When the (11-20) surface of Au3Ag2In4 (space group P3m1) (9.0 Å film) is calculated with HSE06, the calculated bandgap energy is 0.0 eV.

We ran LAK on Zn at the Al position (site 1 of 2) in Al4AsSb3 (space group I-42m, No. 121) (site fraction 1/16) (remark: doubtful: it includes the strain energy of another functional's geometry) and found that its substitutional energy is 0.7 eV.

When a neutral Hf vacancy (next to 2 S and 4 Se) in Hf3ZrS2Se6 (space group P1) (36-atom cell) is calculated with LDA, the calculated largest E_g near the Fermi energy is 0.563 eV and the calculated electronic gap between occupied and empty levels is 0.000 eV.

We ran vdW-DF-cx on the (11-20) surface plane of BaIrAlO6 (space group P312, No. 149) (t_film = 10.1 Å) and found that its ionisation energy is 5.7 eV.

When a neutral Au monovacancy in Nb5Au2 (space group I4/mmm, No. 139) (supercell of 35 atoms) is calculated with PBEsol, the N(E) within ~0.4 eV of E_F is 0.918 states/eV per atom.

We ran AM05 on a neutral N monovacancy in MgY3N (space group Pm-3m, No. 221) (supercell of 40 atoms) and found that its N(E) within ~0.4 eV of E_F is 0.945 states/eV per atom.

When CoNi2Al2 (space group I4/mmm, No. 139) is calculated with HSE06 (remark: doubtful), the N(E) within ~0.2 eV of E_F is 0.238 states/eV per atom.

We ran PBEsol on a neutral Ag monovacancy (12-fold site) in CaAg4P2 (space group Cmmm, No. 65) (35 atoms per supercell, pure elements as reference) and found that its ΔE_f is 0.6 eV.